Simulation summary

formula  case  method  remark  result
β-Si3N4(0001) with 6.0 OH and 6.0 NH per nm², carrying the product of Mo(cht)(CO)3 → Mo(cht)(CO)2* + CO  reaction Mo(cht)(CO)2* + H2 → MoH(CO)2(cht·H)*, 1.50 nm² supercell, gas pressure 10 Pa  transition-state theory on r²SCAN+rVV10  not checked against measurements; an approximate top, which may be no true saddle; the precursor's own reaction is doubtful; the slab has a lower form; with estimated vibrations  log10 of the attempt frequency for reaction from the adsorbed state in s⁻¹ at 250 °C 10.5; common logarithm of the forward reaction rate coefficient (per second, from the adsorbed state) at 250 °C -2.6
Si0.5Ge0.5(100), with OH on each dimer's Si and H on its Ge, on alternate sides of the row  reaction O-[C3H9Si]* + HfCl4 → O-HfCl3* + [C3H9Si]Cl at a full inhibitor layer of (dimethylamino)trimethylsilane (bound by SiMe3(NMe2) + H* → SiC3H9* + C2H7N; 3.3 per nm²), less one molecule per cell,, 1.22 nm² cell, gas at 10 Pa  transition-state theory on r²SCAN+rVV10  not checked against measurements; one random arrangement of the alloy; with estimated vibrations  log10 of the attempt frequency for reaction from the adsorbed state in s⁻¹ at 250 °C 13.1; common logarithm of the forward reaction rate coefficient (per second, from the adsorbed state) at 250 °C -9.3
clean W(110) surface  reaction AlMe2(OiPr) → AlMe(OiPr)* + Me* (AlMe2(OiPr) = isopropoxodimethylaluminium) at a full inhibitor layer of aniline (bound by aniline → C6H6N* + ½ H2; 2.7 per nm²), 1.48 nm² supercell, gas pressure 10 Pa  transition-state theory on r²SCAN+rVV10  not checked against measurements; an unconfirmed saddle; the inhibitors move aside, over an unknown barrier; the top may be a constrained point on the way into the layer; with estimated vibrations  log10 of the attempt frequency for reaction from the adsorbed state in s⁻¹ at 250 °C 13.1; common logarithm of the forward reaction rate coefficient (per second, from the adsorbed state) at 250 °C 1.9
bare TiN(100)  reaction Mo(CO)6 → Mo(CO)5* + CO* at a full inhibitor layer of octylphosphonic acid (bound by OctPO3H2 → PC8H18O3* + ½ H2; 5.0 per nm²), 1.78 nm² cell, gas at 10 Pa  transition-state theory on r²SCAN+rVV10  not checked against measurements; a surface atom is drawn up, over an unknown barrier; from a constrained structure, not a true saddle; with estimated vibrations  log10 of the attempt frequency for reaction from the adsorbed state in s⁻¹ at 250 °C 10.6; common logarithm of the forward reaction rate coefficient (per second, from the adsorbed state) at 250 °C -42.3
4H-SiC(0001), with one H on each top Si atom  reaction RuO4 → RuO3(H)* + O(H)* (in which its Ru-O bond parts, with what it took from the surface in brackets), 0.98 nm² cell, gas at 10 Pa  transition-state theory on r²SCAN+rVV10  this method missed its lab check on sticking probabilities; on the hexagonally stacked one of this polytype's two terraces  log10 of the attempt frequency for reaction from the adsorbed state in s⁻¹ at 250 °C 12.0; common logarithm of the forward reaction rate coefficient (per second, from the adsorbed state) at 250 °C 7.8
bare Cu(111)  reaction [C5H7O2]* + HfCp2Me2 → Me* + [C5H7O2]Hf(C5H5)2Me* (HfCp2Me2 = bis(cyclopentadienyl)dimethylhafnium) at a full inhibitor layer of acetylacetone (enol) (bound by Hacac → C5H7O2* + ½ H2; 2.7 per nm²), 1.48 nm² cell, gas at 10 Pa  transition-state theory on r²SCAN+rVV10  not checked against measurements; from a constrained structure, not a true saddle; the true top may be higher; with estimated vibrations  log10 of the attempt frequency for reaction from the adsorbed state in s⁻¹ at 250 °C 12.0
clean Mo(110) surface  reaction Ru(EtCp)(dmpd) → Ru(dmpd)* + EtCp* (Ru(EtCp)(dmpd) = (2,4-dimethylpentadienyl)(ethylcyclopentadienyl)ruthenium), 1.12 nm² supercell, gas pressure 10 Pa  transition-state theory on r²SCAN+rVV10  this method missed its lab check on sticking probabilities; a higher saddle may lie on the way; crowded by its periodic images; the adsorbed molecule has a nearly broken bond; with estimated vibrations  log10 of the attempt frequency for reaction from the adsorbed state in s⁻¹ at 250 °C 12.8; common logarithm of the forward reaction rate coefficient (per second, from the adsorbed state) at 250 °C -6.1
a-Al₂O₃ with a surface OH coverage of 7.2 per nm²  reaction O-[C3H9Si]* + InMe3 → O-InMe2* + [C3H9Si]Me (InMe3 = trimethylindium) at a full inhibitor layer of (dimethylamino)trimethylsilane (bound by SiMe3(NMe2) + H* → SiC3H9* + C2H7N; 2.7 per nm²), less one molecule per cell,, 1.11 nm² supercell, gas pressure 10 Pa  transition-state theory on r²SCAN+rVV10  not checked against measurements; one patch of a glass that a learned potential made; the slab has a lower form; with estimated vibrations  log10 of the attempt frequency for reaction from the adsorbed state in s⁻¹ at 250 °C 13.2; common logarithm of the forward reaction rate coefficient (per second, from the adsorbed state) at 250 °C -20.2
Ru(0001), with a quarter layer of O in hcp hollows (2×2)  reaction [C4H9S]* + HfCl4 → Cl* + [C4H9S]HfCl3* at a full inhibitor layer of butanethiol (bound by BuSH → C4H9S* + ½ H2; 5.7 per nm²), less one molecule per cell,, 1.76 nm² cell, gas at 10 Pa  transition-state theory on r²SCAN+rVV10  not checked against measurements; from a constrained structure, not a true saddle; the reference layer relaxed to a lower form; the top may be a constrained point on the way into the layer; with estimated vibrations  log10 of the attempt frequency for reaction from the adsorbed state in s⁻¹ at 250 °C 12.7; common logarithm of the forward reaction rate coefficient (per second, from the adsorbed state) at 250 °C -4.3
bare C54 TiSi₂(001) surface  reaction MoO2Cl2 → MoOCl2* + O* at a full inhibitor layer of aniline (bound by aniline → C6H6N* + H*; 4.5 per nm²), 1.57 nm² supercell, gas pressure 10 Pa  transition-state theory on r²SCAN+rVV10  not checked against measurements; from a constrained structure, not a true saddle; the slab has a lower form; the top may be a constrained point on the way into the layer; with estimated vibrations  log10 of the attempt frequency for reaction from the adsorbed state in s⁻¹ at 400 °C 10.8; common logarithm of the forward reaction rate coefficient (per second, from the adsorbed state) at 400 °C 2.6
OH/H-terminated Si(100)-(2×1) (one of each per dimer, all OH on the same side of the dimer row)  reaction Si-H* + RuCp2 → Si-Ru(C5H5)* + CpH (with further changes of bonds; RuCp2 = bis(cyclopentadienyl)ruthenium), 1.18 nm² supercell, gas pressure 10 Pa  transition-state theory on r²SCAN+rVV10  this method missed its lab check on sticking probabilities  log10 of the attempt frequency for reaction from the adsorbed state in s⁻¹ at 250 °C 13.6; common logarithm of the forward reaction rate coefficient (per second, from the adsorbed state) at 250 °C -9.4
amorphous MoO3 with 4.1 OH per nm² (a model of molybdenum's native oxide), carrying the product of O-H* + Ru(EtCp)(dmpd) → O-Ru(EtCp)* + Hdmpd  reaction Ru(EtCp)* + H2 → RuH* + EtCpH, 1.46 nm² cell, gas at 10 Pa  transition-state theory on r²SCAN+rVV10  not checked against measurements; from a constrained structure, not a true saddle; one patch of a glass that a learned potential made; the precursor's own reaction is doubtful; with estimated vibrations  log10 of the attempt frequency for reaction from the adsorbed state in s⁻¹ at 250 °C 10.8; common logarithm of the forward reaction rate coefficient (per second, from the adsorbed state) at 250 °C 0.2
amorphous TiO₂ with 4.1 OH/nm² after O-H* + Mo(cht)(CO)₃ → O-Mo(CO)₃(cht·H)*  reaction Mo(CO)3(cht·H)* + H2 → MoH(CO)3* + cht·H2, 1.46 nm² supercell, gas pressure 10 Pa  transition-state theory on r²SCAN+rVV10  not checked against measurements; one patch of a glass that a learned potential made; with estimated vibrations  log10 of the attempt frequency for reaction from the adsorbed state in s⁻¹ at 250 °C 11.8; common logarithm of the forward reaction rate coefficient (per second, from the adsorbed state) at 250 °C 1.1
a-HfO₂ with a surface OH coverage of 6.7 per nm²  reaction O-H* + Mo(cht)(CO)3 → O-Mo(CO)3(cht·H)* (Mo(cht)(CO)3 = tricarbonyl(cycloheptatriene)molybdenum), 1.19 nm² supercell, gas pressure 10 Pa  transition-state theory on r²SCAN+rVV10  this method missed its lab check on sticking probabilities; a higher saddle may lie on the way; a lower path may exist; one patch of a glass that a learned potential made; with estimated vibrations  log10 of the attempt frequency for reaction from the adsorbed state in s⁻¹ at 250 °C 11.3; common logarithm of the forward reaction rate coefficient (per second, from the adsorbed state) at 250 °C -2.6
TiC(100) (clean surface)  reaction MoOCl4 → MoCl4* + O*, 1.21 nm² supercell, gas pressure 10 Pa  transition-state theory on r²SCAN+rVV10  this method missed its lab check on sticking probabilities; with estimated vibrations  log10 of the attempt frequency for reaction from the adsorbed state in s⁻¹ at 250 °C 12.9; common logarithm of the forward reaction rate coefficient (per second, from the adsorbed state) at 250 °C -4.1
wurtzite-phase ZnO(0001) hydroxylated to a coverage of 5.6 bridge-bonded OH per nm²  reaction O-H* + HfCl4 → O-HfCl3* + HCl at a full inhibitor layer of (dimethylamino)trimethylsilane (bound by SiMe3(NMe2) + H* → SiC3H9* + C2H7N; 2.8 per nm²), 1.44 nm² supercell, gas pressure 10 Pa  transition-state theory on r²SCAN+rVV10  not checked against measurements; a surface atom is drawn up, over an unknown barrier; from a constrained structure, not a true saddle; other bonds change too; the polar slab has an unscreened field; the top may be a constrained point on the way into the layer; with estimated vibrations  log10 of the attempt frequency for reaction from the adsorbed state in s⁻¹ at 250 °C 12.1; common logarithm of the forward reaction rate coefficient (per second, from the adsorbed state) at 250 °C 6.8
amorphous WO3 with 4.1 OH per nm² (a model of tungsten's native oxide)  reaction Ru(EtCp)(dmpd) → C14H19Ru* + H* (by C-H scission; Ru(EtCp)(dmpd) = (2,4-dimethylpentadienyl)(ethylcyclopentadienyl)ruthenium), 1.46 nm² cell, gas at 10 Pa  transition-state theory on r²SCAN+rVV10  this method missed its lab check on sticking probabilities; an upper limit; from a constrained structure, not a true saddle; one patch of a glass that a learned potential made; with estimated vibrations  log10 of the attempt frequency for reaction from the adsorbed state in s⁻¹ at 250 °C 12.9; common logarithm of the forward reaction rate coefficient (per second, from the adsorbed state) at 250 °C -9.5
bare Co(0001)  reaction CoCp(CO)2 → Co(CO)2* + C5H5* (CoCp(CO)2 = dicarbonyl(cyclopentadienyl)cobalt) at a full inhibitor layer of aniline (bound by aniline → C6H6N* + ½ H2; 2.0 per nm²), less one molecule per cell,, 1.47 nm² cell, gas at 10 Pa  transition-state theory on r²SCAN+rVV10  not checked against measurements; from a constrained structure, not a true saddle; other bonds change too; with estimated vibrations  log10 of the attempt frequency for reaction from the adsorbed state in s⁻¹ at 250 °C 13.1; common logarithm of the forward reaction rate coefficient (per second, from the adsorbed state) at 250 °C 0.6
amorphous InGaZnO4 with 6.9 OH per nm²  reaction O-H* + Ru(PhEt)(Et-chd) → O-Ru(Et-chd)(PhEt·H)* (Ru(PhEt)(Et-chd) = (1-ethyl-1,4-cyclohexadiene)(ethylbenzene)ruthenium), 1.16 nm² cell, gas at 10 Pa  transition-state theory on r²SCAN+rVV10  this method missed its lab check on sticking probabilities; a higher saddle may lie on the way; a lower path may exist; an unconfirmed saddle; crowded by its periodic images; from a constrained structure, not a true saddle; one patch of a glass that a learned potential made; the slab has a lower form; with estimated vibrations  log10 of the attempt frequency for reaction from the adsorbed state in s⁻¹ at 250 °C 12.0; common logarithm of the forward reaction rate coefficient (per second, from the adsorbed state) at 250 °C 0.4
hydroxylated monoclinic ZrO2(-111), with 4.5 bridging OH per nm², carrying the product of Ru(chd)(CO)3 → Ru(chd)(CO)2* + CO  reaction Ru(chd)(CO)2* + H2 → Ru(chd)(CO)(H2)* + CO, 1.33 nm² supercell, gas pressure 10 Pa  transition-state theory on r²SCAN+rVV10  not checked against measurements  log10 of the attempt frequency for reaction from the adsorbed state in s⁻¹ at 250 °C 12.4; common logarithm of the forward reaction rate coefficient (per second, from the adsorbed state) at 250 °C -1.1
dehydrated amorphous SiO₂ with 1.4 free OH groups per nm² and strained, exposed Si atoms  reaction [C2H6N]* + Ru(EtCp)2 → EtCp* + [C2H6N]Ru(EtCp) (Ru(EtCp)2 = bis(ethylcyclopentadienyl)ruthenium) at a full inhibitor layer of (dimethylamino)trimethylsilane (bound by SiMe3(NMe2) → SiC3H9* + C2H6N*; 0.7 per nm²), 1.45 nm² supercell, gas pressure 10 Pa  transition-state theory on r²SCAN+rVV10  not checked against measurements; a higher saddle may lie on the way; from a constrained structure, not a true saddle; one patch of a glass that a learned potential made; the slab has a lower form; with estimated vibrations  log10 of the attempt frequency for reaction from the adsorbed state in s⁻¹ at 250 °C 11.1; common logarithm of the forward reaction rate coefficient (per second, from the adsorbed state) at 250 °C -31.5
amorphous Ta2O5 with 4.7 OH per nm²  reaction O-[C5H13O2Si]* + MoCl5 → O-MoCl4* + [C5H13O2Si]Cl at a full inhibitor layer of trimethoxy(propyl)silane (bound by Si(nPr)(OMe)3 + H* → SiC5H13O2* + CH4O; 1.6 per nm²), less one molecule per cell,, 1.27 nm² cell, gas at 10 Pa  transition-state theory on r²SCAN+rVV10  not checked against measurements; a higher saddle may lie on the way; from a constrained structure, not a true saddle; one patch of a glass that a learned potential made; the slab has a lower form; with estimated vibrations  log10 of the attempt frequency for reaction from the adsorbed state in s⁻¹ at 400 °C 13.2; common logarithm of the forward reaction rate coefficient (per second, from the adsorbed state) at 400 °C -9.1
clean NiSi(010) facet (space group No. 62 in the Pnma setting, shortest lattice vector b)  reaction Hf(NMe2)4 → C8H23HfN4* + H* (by C-H scission; Hf(NMe2)4 = tetrakis(dimethylamido)hafnium) at a full inhibitor layer of butanethiol (bound by BuSH → C4H9S* + H*; 4.4 per nm²), less one molecule per cell,, 1.13 nm² supercell, gas pressure 10 Pa  transition-state theory on r²SCAN+rVV10  not checked against measurements; crowded by its periodic images; the inhibitors move aside, over an unknown barrier; the reference layer relaxed to a lower form; the slab has a lower form; with estimated vibrations  log10 of the attempt frequency for reaction from the adsorbed state in s⁻¹ at 250 °C 7.0; common logarithm of the forward reaction rate coefficient (per second, from the adsorbed state) at 250 °C -10.4